First-principles data

La3Bi13Ti12O48 [P1] | r2SCAN | energy above the convex hull: 0.0 meV atom⁻¹ | E_coh per atom: 5.64 eV atom⁻¹ | mass per unit volume: 7.61 g/cm^3 | energy of formation including the spin-orbit interaction: -2.474 eV atom⁻¹
triclinic C6H12CoN8O8 [#2] | r²SCAN+rVV10 | electric field gradient (EFG) Vzz at cobalt nuclei: -14.8 ×10²¹ V/m² | quadrupole asymmetry parameter for cobalt: 0.35 | absolute value of eQV_zz/h at the cobalt nucleus: 150 MHz | highest ν_NQR(Co): 31.8 MHz